Simulation summary

rev-vdW-DF2 predicts that the band of the Hf-O stretch of O bonded to Ge and Hf (mixed with the Ge-O stretch of O bonded to Ge and Hf; one mode per cell) at the reacting site after the step Ge-O-H* + HfCl4 → Ge-O-HfCl3* + HCl (earlier: GeCl4 binds at O-H and loses Cl as HCl, then H2O replaces the grafted group's Cl with OH, releasing HCl (three times)) on α-cristobalite SiO2(101) with 4.9 single silanols per nm² (1.6 nm² cell) (remark: the product may have lower forms) has a mean length of the bonds involved in the stretch of 1.936 Å.